{"compound": "wurtzite-structure AlN containing 16.7 at.% magnesium and 8.33 at.% tantalum relative to total cations", "system": "fully relaxed, single Al₃₆Mg₈Ta₄N₄₈ SQS", "method": "HSE06", "remark": "the same calculation in r2SCAN+rVV10 missed its lab check", "optical permittivity perpendicular to c": 4.43, "optical permittivity along c": 4.66}
{"compound": "BaPt₅", "space_group": "No. 191", "method": "r²SCAN", "lattice constant a [Å]": 5.577, "lattice constant c [Å]": 4.316, "experiment": "a = 5.505, c = 4.342 Å (CaCu5 type, quenched high-temperature phase)"}
{"compound": "bilayer of WSSe (S-W-Se from the bottom) on WSSe (Se-W-S from the bottom) midway between AbA BcB and AbA CaC stacking", "system": "site letters run upward, cations lowercase and anions uppercase, external field D/ε0 measured along the upward surface normal, nuclei fixed", "method": "LDA", "remark": "not checked against measurements", "energy relative to AbA BcB stacking at -2 V/nm [meV per unit cell]": 20.14, "energy relative to AbA BcB stacking at -1 V/nm [meV per unit cell]": 19.70, "energy relative to AbA BcB stacking at -0.4 V/nm [meV per unit cell]": 19.43, "energy relative to AbA BcB stacking at 0 V/nm [meV per unit cell]": 19.24, "energy relative to AbA BcB stacking at 0.4 V/nm [meV per unit cell]": 19.05, "energy relative to AbA BcB stacking at 1 V/nm [meV per unit cell]": 18.77}
{"compound": "pristine bixbyite-type In₂O₃(111) after adsorption of 2.3 H/nm²", "system": "removal of one surface atom as H2O(g), 1.78 nm^2 surface supercell", "method": "rev-vdW-DF2//r²SCAN+rVV10", "remark": "not checked against measurements; an upper bound; electrons probably enter the slab's conduction band, so it's sensitive to the cell and method", "removal energy (at the easiest site found, with any ligands taken from the surface) [eV]": 1.11}
{"compound": "gaseous GaH3(PH3)", "system": "name: trihydrido(phosphine)gallium", "method": "ωB97M-V//ωB97X-D3(BJ)", "H 1s share of the orbital emptied by vertical ionization [%]": 67, "Ga 4p share of the orbital emptied by vertical ionization [%]": 28, "share of the orbital emptied by vertical ionization that lies outside the free atoms' occupied shells [%]": 5, "root-mean-square radius of the orbital emptied by vertical ionization [Å]": 1.7}
{"compound": "Ir self-diffusion along the coincidence interface of Ir(111) with Al-terminated α-Al2O3(0001)", "system": "lattices matched 3:1 by surface cells, in-plane rotation 30°, Al₂O₃ lattice strained to fit by -1.1% and -1.1%", "method": "r²SCAN", "remark": "this method missed its lab check; an idealized interface; the cell's two interfaces act on each other across the thin layer", "formation energy of the Ir vacancy [eV]": 0.89, "formation energy of the Ir self-interstitial [eV]": 3.01}
{"compound": "Ru2Al3", "space_group": "I4/mmm", "system": "jump of one host Ru atom into a neighboring Ru vacancy, 3.08 Å jump with fractional vector 0, -1, 0", "method": "RPBE", "remark": "not checked against measurements", "energy barrier [eV]": 2.81}
{"compound": "amorphous HfO₂ with 6.7 OH per 100 Å² of surface", "system": "reaction O-H* + HfCp(NMe2)3 → O-Hf(C5H5)(NMe2)2* + HNMe2 (HfCp(NMe2)3 = (cyclopentadienyl)tris(dimethylamido)hafnium) at a full inhibitor layer of CF3COOH (bound by CF3COOH + OH* → C2O2F3* + H2O; 4.2 per nm²), A = 1.19 nm², P = 10 Pa", "method": "transition-state theory on r²SCAN+rVV10", "remark": "not checked against measurements; a surface atom is drawn up, over an unknown barrier; an unconfirmed saddle; one patch of a glass that a learned potential made; with estimated vibrations", "log10 of the reverse rate constant in s⁻¹ (250 °C)": 3.7}
{"compound": "clean molybdenum (110) surface", "system": "ordered monolayer of the alkyne C10H18 (R-C≡CH → RCC* + ½ H2, R = octyl)", "method": "optB88-vdW on rev-vdW-DF2 geometries", "remark": "not checked against measurements; a small difference, which magnifies errors", "reaction energy per added molecule (on going from 3.58 to 4.09 per nm², negative if favourable) [eV]": -3.6, "reaction energy per added molecule (on going from 4.09 to 4.77 per nm², negative if favourable) [eV]": -3.9}
{"compound": "scission of SiClF₃* into SiF₃* and Cl* on Si-terminated MnP-type RhSi(011) (cell axes ordered b < a < c)", "method": "RPBE//rev-vdW-DF2", "energy of the transition state relative to the gas-phase reactant [eV]": 1.16}
{"compound": "gaseous MoMe(CO)", "system": "name: carbonyl(methyl)molybdenum", "method": "B2GP-PLYP-D3(BJ)//ωB97X-D3(BJ)", "remark": "the doublet is spin-contaminated, so the true gap may differ much", "electronic energy of the doublet relative to the sextet [eV]": 0.40}
{"compound": "TaC", "space_group": "No. 225", "system": "Mn interstitial (Mnᵢ)", "method": "RPBE on r²SCAN geometries", "remark": "not checked against measurements", "solution energy (against bulk Mn) [eV]": 5.86}
{"compound": "methylated a-SiO₂ representing SiOCH, with surface densities of 2.8 nm⁻² for Si-CH₃ and 1.4 nm⁻² for OH", "system": "reaction Ru(tmm)(CO)3 → Ru(tmm)(CO)2* + CO (Ru(tmm)(CO)3 = tricarbonyl(trimethylenemethane)ruthenium) at a full inhibitor layer of butanoic acid (bound by nPrCOOH + OH* → C4H7O2* + H2O; 0.7 per nm²), A = 1.45 nm², P = 10 Pa", "method": "transition-state theory on optB88-vdW//r²SCAN+rVV10", "remark": "not checked against measurements; one patch of a glass that a learned potential made; the slab may have a lower form; with estimated vibrations", "Arrhenius activation energy of desorption of the gaseous product (250 °C) [eV]": 0.23, "log10 of the rate constant of desorption of the gaseous product in s⁻¹ (250 °C)": 11.8}
{"compound": "reaction CHI₂(g) → CHI(g) + I(g)", "method": "r²SCAN-D4//ωB97X-D3(BJ)", "remark": "not checked against measurements; a ground state's spin is unsure", "bond dissociation energy at 0 K [eV]": 2.75}
{"compound": "elementary step IrO(CH₂CHCHCH₂)* + * → IrO* + CH₂CHCHCH₂* on Ir(111)", "method": "r²SCAN+rVV10//rev-vdW-DF2", "remark": "the same calculation in rev-vdW-DF2 missed its lab check", "activation barrier from the adsorbed reactant [eV]": 0.56}
{"compound": "polar orthorhombic (Pca21) HfO2 with Mg on 3.12% of the cation sites and compensating vacancies on 1.56% of the O sites", "system": "(111) film at -3% biaxial strain, one quasi-random Hf31MgO63 cell, lowest unconstrained path found for polarization reversal in 32 formula units", "method": "r²SCAN", "remark": "not checked against measurements; the path passes a structure below both polar states", "switching barrier [meV per formula unit]": 24.9}
{"compound": "layer of adsorbed N(CH₃)₂ on Si-terminated TiSi(210) (lattice parameters b < c < a)", "system": "cell cross-section 0.97 nm^2", "method": "rev-vdW-DF2", "work function (1.0 per nm²) [eV]": 3.94, "mean Bader charge per adsorbate (1.0 per nm²) [e]": -0.73, "work function (2.1 per nm²) [eV]": 3.53, "mean Bader charge per adsorbate (2.1 per nm²) [e]": -0.75, "work function (3.1 per nm²) [eV]": 3.63, "mean Bader charge per adsorbate (3.1 per nm²) [e]": -0.56}
{"compound": "zinc-blende SiGe", "space_group": "F-43m", "system": "vacancy of Ge, an ordered alloy, charge -2, spin 1, about D2d symmetry, nucleus: Ge with 4 Si at 2.41 to 2.51 Å, 2.51 Å from the atom with the most spin, mean of 4 alike", "method": "r²SCAN on HSE06 geometries", "remark": "a lower, rearranged state exists; the state is in doubt; the isotropic part lacks core polarization", "isotropic ⁷³Ge hyperfine coupling a [MHz]": -17.4, "axial ⁷³Ge hyperfine coupling b (A∥ = a + 2b) [MHz]": -1.45}
{"compound": "beta-Si₃N₄", "system": "Mg-for-Si substitution complexed with a vacancy on the N sublattice (Mg_Si–V_N), charge -2, spin 1/2, on the N site with 3 Si at a mean 1.73 Å, about Cs symmetry, nucleus: Si with 3 N at 1.78 Å, with the most spin", "method": "r²SCAN on HSE06 geometries", "remark": "the isotropic part lacks core polarization", "isotropic ²⁹Si hyperfine coupling a [MHz]": -849, "axial ²⁹Si hyperfine coupling b (A∥ = a + 2b) [MHz]": -33.0}
{"compound": "Si(110) with adsorbed H covering the rest of the surface", "system": "band of the bend of SiH bonded to three Si (4 modes per cell) at the reacting site after the step Cl* + H* → HCl(g) (at two bonded surface atoms (Ge-Cl and Ge-H)), supercell cross-section 1.3 nm²", "method": "PBEsol", "remark": "the product may have lower forms", "harmonic wavenumber (intensity-weighted mean) [cm-1]": 590}
{"compound": "pristine W(110)", "system": "reaction Hf(NMe2)4 → Hf(NMe2)3* + NMe2* (Hf(NMe2)4 = tetrakis(dimethylamido)hafnium) at a full inhibitor layer of butyl(dimethylamino)dimethylsilane (bound by SiMe2(nBu)(NMe2) → SiC8H20N* + ½ H2; 2.0 per nm²), less one molecule per cell,, A = 1.48 nm², P = 10 Pa", "method": "transition-state theory on optB88-vdW//r²SCAN+rVV10", "remark": "not checked against measurements; from a constrained structure, not a true saddle; the top may be a constrained point on the way into the layer; with estimated vibrations", "Arrhenius activation energy of the reaction from the adsorbed state (250 °C) [eV]": 0.43, "log10 of the rate constant of the reaction from the adsorbed state in s⁻¹ (250 °C)": 4.7, "log10 of the reverse rate constant in s⁻¹ (250 °C)": 2.9, "log10 of the forward rate per site in s⁻¹, ignoring the reverse reaction (250 °C)": -1.4}
{"compound": "a-Ga₂O₃", "system": "Ga atom (bonded to 4 O at 1.77 to 2.00 Å), quenched, defect-free, sample ID 4", "method": "r²SCAN with semicore states", "remark": "such values missed their lab check; a learned potential made the glass", "quadrupole coupling C_Q of ⁷¹Ga [MHz]": -36.0}
{"compound": "amorphous In-Zn oxide (In:Zn = 1:2)", "system": "O atom (bonded to 2 In and 1 Zn at 1.90 to 2.17 Å), defect-free, quenched sample 2", "method": "LAK on r²SCAN geometries", "remark": "such values missed their lab check; a learned potential made the glass", "quadrupole coupling C_Q of ¹⁷O [MHz]": 4.23}
{"compound": "HfO₂ in the tetragonal P42/nmc structure with Sr replacing 3.12% of the cations, charge-balanced by vacancies on 1.56% of the O sites", "system": "Hf₃₁SrO₆₃ SQS supercell, one configuration, matched to the polar phase's (001) plane at -3% biaxial strain, own lowest-energy orientation", "method": "r²SCAN", "remark": "the same calculation in r2SCAN+rVV10 missed its lab check; the tetragonal cell is distorted, and is tetragonal only on average", "mean static permittivity (at fixed strain)": 36.6, "static permittivity normal to the film (at fixed strain, with its fourfold axis along the film's normal)": 26.1, "lowest principal static permittivity (at fixed strain)": 22.7, "middle principal static permittivity (at fixed strain)": 29.1, "highest principal static permittivity (at fixed strain)": 58.0}
{"compound": "ScSi", "space_group": "No. 63", "system": "(021) surface plane, outer planes as cut: Sc/Si/Si/Sc at depths of 0.0/1.1/1.6/2.8 Å, axes: 4.0 × 9.9 × 3.7 Å", "method": "r²SCAN+rVV10//rev-vdW-DF2", "remark": "not checked against measurements", "work function [eV]": 2.4}
{"compound": "cubic Y2O3", "space_group": "Ia-3", "system": "N on O's site next to interstitial H, charge 0, atom: Y with 5 O at 2.26 to 2.30 Å, 1 N at 2.31 Å and 1 H at 2.35 Å, 2.3 Å from the defect", "method": "r²SCAN", "Bader charge of Y (ground state) [e]": 2.16, "change in the Bader charge of Y (from the perfect crystal) [e]": -0.04}
{"compound": "polar orthorhombic (Pca21) Hf0.5Zr0.5O2", "system": "(001) film at -3% biaxial strain, one quasi-random Hf16Zr16O64 cell, single domain, axis 1 the long one and 3 along the polarization as counted from fluorite", "method": "PBEsol", "remark": "not checked against measurements; functionals disagree widely", "piezoelectric constant d33,f of a clamped film (along its normal) [pm/V]": -1.12}
{"compound": "C", "space_group": "Fd-3m", "system": "As on C's site next to a vacancy of C, in its lowest form at each charge", "method": "HSE06", "change in formation energy at a hydrostatic volume change of -1.5% (charge -1, Fermi level at the valence band top) [meV]": 217, "change in formation energy at a hydrostatic volume change of +1.5% (charge -1, Fermi level at the valence band top) [meV]": -217, "change in formation energy at -2% biaxial strain in the (001) plane in the most favourable orientation (charge -1, Fermi level at the valence band top) [meV]": 347, "change in formation energy at +2% biaxial strain in the (001) plane in the most favourable orientation (charge -1, Fermi level at the valence band top) [meV]": -778, "change in formation energy at -1% strain under uniaxial stress along [110] in the most favourable orientation (charge -1, Fermi level at the valence band top) [meV]": -106, "change in formation energy at +1% strain under uniaxial stress along [110] in the most favourable orientation (charge -1, Fermi level at the valence band top) [meV]": -363}
{"compound": "Sb-doped SiGe (F-43m, 8.7×10²⁰ cm⁻³, 3.7% of Si sites substituted)", "system": "periodically doped ordered alloy, neutral impurities, r2SCAN cell parameters from before doping, excluding SOC", "method": "LAK on r²SCAN geometries", "remark": "not checked against measurements", "Fermi level above the conduction band edge (undoped host with as many electrons in jellium) [eV]": 0.252}
{"compound": "Sn-doped m-Hf₀.₅Zr₀.₅O₂ (P21/c), 12.5 cat% Sn", "system": "fully relaxed, single Hf₁₄Zr₁₄Sn₄O₆₄ SQS", "method": "HSE06", "remark": "not checked against measurements", "shortest edge of the pseudocubic cell [Å]": 5.136, "middle edge of the pseudocubic cell [Å]": 5.157, "longest edge of the pseudocubic cell [Å]": 5.339}
{"compound": "the reaction Rh(acac)(cod)* → Rh(CH3C(O)CHC(CH2)O)(cod)* + H* on Rh(111) precovered with 5.1 H per nm²", "system": "1.57 nm² cell, acac: acetylacetonate, cod: 1,5-cyclooctadiene", "method": "harmonic transition-state theory on optB88-vdW//rev-vdW-DF2", "remark": "the same calculation in rev-vdW-DF2 missed its lab check on clean surfaces' barriers; any barrier to entering the layer is left out; may be too fast, as any rise to the separated fragments isn't counted", "log10 of the reaction probability per collision from the gas (300 °C, if the layer doesn't block it)": 0.0}
{"compound": "Tb-doped polar orthorhombic HfO₂ (Pca2₁) with Tb on 12.5% of cation sites and charge-compensating vacancies on 3.12% of O sites", "system": "fully relaxed, single Hf₂₈Tb₄O₆₂ SQS", "method": "HSE06", "mean static permittivity (at fixed strain)": 21.8, "static permittivity along the long axis a (at fixed strain)": 18.9, "static permittivity along b (at fixed strain)": 22.1, "static permittivity along the polar axis c (at fixed strain)": 24.3}